Simulation summary

fluorinated (-111)-oriented slab of monoclinic HfO2 with 18.3 × 10¹⁴ fluorine atoms per cm², reaction Hf(CH3CN)* + 4 F* → Hf vacancy + HfF4(CH3CN)(g) at a top Hf atom (originally bonded to 6 F; already out on the surface, 6.3 Å from its lattice site), rebuilt surface structure, A_cell = 1.31 nm² | rev-vdW-DF2//r2SCAN+rVV10 (remark: not checked against measurements; the surface has many rebuilt forms, and lower ones may exist; the surface is metastable, as it has a lower form) | ΔE_des of the etch product: 2.24 eV
YF3(010) with one added YF3 unit, reaction YCl* + 2 F* → YF2Cl(g) at the added Y atom (originally bonded to 6 F), 1.66 nm² cell | r2SCAN+rVV10 (remark: not checked against measurements) | ΔE_des of the etch product: 3.46 eV